Mg4RhPd2Au [R-3m] by TM => atomic volume 15.6 Å3/atom
AgCaCoH6 [F-43m] by DFT-LDA => atomic volume 8.0 Å3/atom
CaCuZn2Sn [Fmm2] by rev-vdW-DF2 => atomic volume 20.6 Å3/atom
La2Ni3Ge [P-6m2], +1% biaxial strain in the (0001) plane by HISS+SOC => atomic volume 20.3 Å3/atom
Ba3Ca3Se5S [Cm] by GGA-PBEsol => atomic volume 29.4 Å3/atom
HfTiSn2C4 [P3m1] by DFT-LDA => atomic volume 15.0 Å3/atom
Cd5Sn3Se8 [R-3m], -1.5% biaxial strain in the (0001) plane by r²SCAN => atomic volume 24.2 Å3/atom
In4Al3GaO12 [P-1] by r²SCAN => atomic volume 10.0 Å3/atom